We ran ωB97M-V//ωB97X-D3(BJ) on gaseous BCl2(OEt) (name: dichloro(ethoxy)borane) (remark: not checked against measurements) and found that its ionisation energy (vertical) is 11.34 eV and its adiabatic ionization potential is 10.61 eV. When the reaction Ru(PF2)2* → Ru(PF2)* + PF2* on Ru(0001) is calculated with harmonic transition-state theory on r2SCAN+rVV10//rev-vdW-DF2 (remark: the same calculation in rev-vdW-DF2 missed its lab check on barriers; the saddle has no imaginary mode on a rigid slab), the log10(kf/s⁻¹) at 200 °C is 9.6, the log10(kf/s⁻¹) at 300 °C is 10.1, the log10(kf/s⁻¹) at 400 °C is 10.4 and the lg(k_rev/s⁻¹) at 300 °C, site-normalised, unit coverages is 11.3. We ran r²SCAN on a-Ga-Zn-O (Ga:Zn = 2:1) containing an O_i defect (peroxide site, bond lengths at q = 0: O–Ga 2.04 and 2.21 Å on one end, O–Zn 1.94 Å and O–Ga 2.03 Å on the other, EF = EC, μ_O = ½E(O₂)) (remark: a learned potential made the glass; not checked against measurements, and a related check on crystals missed; a single hole may be bound too weakly; one site in one model) and found that its E^f (q = -1) is -0.43 eV. When one impact of a neutral 15 eV Ar atom on clean (111) surface of copper (0° off-normal, 0 K slab, initial line of flight 0.71 and 1.90 Å from two Cu atoms of the top layer, depth z positive into the slab from the outermost host atom) is calculated with r2SCAN molecular dynamics (remark: one trajectory, not a mean), the potential energy change at 174.8 fs is 6.06 eV. We ran rev-vdW-DF2 on Mo–CH₃C(O)CHC(CH₂)O bond cleavage in adsorbed Mo(CH₃C(O)CHC(CH₂)O) on Mo(111), with both fragments staying adsorbed (remark: this method puts whole depositions too far uphill) and found that its ΔrE for separately adsorbed species is 0.14 eV. We ran HSE06 on r2SCAN geometries on an O atom (bonded to 3 In at 2.05 to 2.15 Å) in In₂O₃ with an amorphous structure (defect-free, melt-quenched sample 1) (remark: such values missed their lab check; a learned potential made the glass) and found that its ¹⁷O quadrupole coupling C_Q (eQV_zz/h) is 5.54 MHz. We ran HSE06 (relaxed in HSE06) on a-InGaZnO₄:O_i (at a site where it rests at charge 0 as a peroxide ion, with O bonded to Ga at 1.94 Å, Ga at 2.32 Å, and O bonded to Ga at 1.89 Å, Zn at 2.27 Å, Zn at 2.36 Å, Fermi level at the conduction band minimum, against ½O2) (remark: a learned potential made the glass; not checked against measurements, and a related check on crystals missed; one site in one model) and found that its E^f (q = 0) is 1.13 eV, its E^f (q = -1) is 0.52 eV and its E^f (q = -2) is -1.18 eV. When gaseous Mo(O2CH)⁺ (cation of: (formato)molybdenum) is calculated with ωB97M-V//ωB97X-D3(BJ), the 2S+1 (ground state) is 5. We ran HSE06 on r2SCAN geometries on an O atom (bonded to 1 In and 3 Zn; to 2 In and 2 Zn without the defect; 3.39 Å from the defect) at interstitial H (charge -1; as a hydroxyl; nearest metals Zn at 2.4 Å, Zn at 2.5 Å, In at 2.5 Å, In at 2.9 Å and In at 3.3 Å) in amorphous In-Ga-Zn oxide (In:Ga:Zn = 5:1:3) (remark: such values missed their lab check; a learned potential made the glass; it may ionize in a larger cell; metals trap two of the electrons, and in HSE06 such forms are almost never as stable as charge +1; includes a lasting rearrangement of the glass) and found that its ¹⁷O quadrupole coupling C_Q (eQV_zz/h) is -2.48 MHz. When the γ-line for a rigid shift of 1/2[110] on the (001) plane of BP in F-43m, cubic (interplanar spacing 1.13 Å at the slip plane) is calculated with LDA on r2SCAN geometries (remark: not checked against measurements), the unstable stacking fault energy γ_usf with relaxation only normal to the slip plane is 5967 mJ/m². We ran rev-vdW-DF2 with HSE06 band edges on Al at an interstitial site (Alᵢ) in rutile GeO₂ in P4₂/mnm, tetragonal (Δμi = 0 for all elements, relative to the elemental phases) (remark: a lower state may be missing; an unsure finite-size correction; not checked against measurements) and found that its defect formation enthalpy with the Fermi energy at midgap is -2.46 eV and its most stable charge state with the Fermi level at midgap is 3 e. When an S atom (bonded to O and 2 Cl) of intact adsorbed SOCl2 on unpassivated silicon (100) in the p(2×2) tilted-dimer structure (coverage = 0.85/nm2) is calculated with PBEsol ΔSCF on r2SCAN+rVV10 geometries (remark: not checked against measurements; at best metastable, as a reacted form is lower; a bond of the surface opens; less sure, as electrons probably drifted into a level that the hole pulls down), the S 2p3/2 core-level shift relative to S bonded to O and 2 Cl in gas-phase SOCl₂ is -5.84 eV. We ran HSE06 on r2SCAN geometries on an O atom (bonded to 1 In and 2 Ga; 3.25 Å from the defect) at interstitial H (charge -1; as a hydroxyl; nearest metals Zn at 2.5 Å, In at 2.7 Å, In at 2.7 Å, In at 2.9 Å and Ga at 3.1 Å) in In-Ga-Zn oxide (amorphous, 4:2:3 metal atomic ratio) (remark: such values missed their lab check; a learned potential made the glass; it may ionize in a larger cell; metals trap two of the electrons, and in HSE06 such forms are almost never as stable as charge +1) and found that its ¹⁷O quadrupole coupling C_Q (eQV_zz/h) is 5.70 MHz. When YZn₃ in Pnma, orthorhombic (r2SCAN-optimized geometry with lattice parameters b < a < c) is calculated with HSE06 + Boltzmann transport with a constant mean free path (remark: the same calculation in r2SCAN missed its lab check), the 295 K ordinary Hall coeff. (low field, B along a, − for electrons, + for holes) is 2.21 ×10⁻¹⁰ m³/C, the ordinary RH at 295 K (H ∥ b, low-field limit, negative if electron-like) is 0.743 ×10⁻¹⁰ m³/C, the low-field ordinary RH (295 K, H ∥ c) is 5.70 ×10⁻¹⁰ m³/C and the ordinary ⟨RH⟩ (295 K, B → 0, orientation average) is 2.88 ×10⁻¹⁰ m³/C. We ran RPBE on interstitial H at the coincidence interface of B20 CoSi(001) with TiN(001) (one solute atom per 0.77 nm², with TiN strained -2.4% and -2.4% to fit a 4:9 surface-cell match at 0° rotation) (remark: not checked against measurements; an idealized interface, with no sites tried inside the TiN; the interface was relaxed in a higher electronic state) and found that its lowest segregation energy relative to an interstitial site in bulk CoSi (negative = favored) is -0.66 eV. We ran LDA on Be-doped rock-salt MgO (1 Be replacing Mg in 16 formula units) (epitaxial (001) film at 0% misfit strain, R3m symmetry, apc ≤ bpc, single-domain state at 0 K, strain held fixed) (remark: the same calculation in r2SCAN+rVV10 missed its lab check; r2SCAN+rVV10 misses the rise in permittivity seen in real (Be,Mg)O films) and found that its smallest principal static dielectric constant εs,min is 9.68, its middle principal value of the diagonalised static permittivity tensor is 9.68 and its largest eigenvalue of the static dielectric tensor is 10.5.